First-principles data

| Crystal | Space group | System | Method | Density of states within about 0.2 eV of the Fermi energy [states/eV per atom] |
|---|---|---|---|---|
| Au₂SSnTe₃Zn | Cm, No. 8 | - | r2SCAN+SOC | 0.078 |
| hafnium tantalum tungsten carbide (Hf$_{2}$TaWC$_{4}$) | I4/mmm | - | LDA | 0.286 |
| Ba2TaO4 | I4/mmm | at 4 GPa | HSE06 | 0.236 |
| NbRu5 | Cmmm | - | r2SCAN | 0.980 |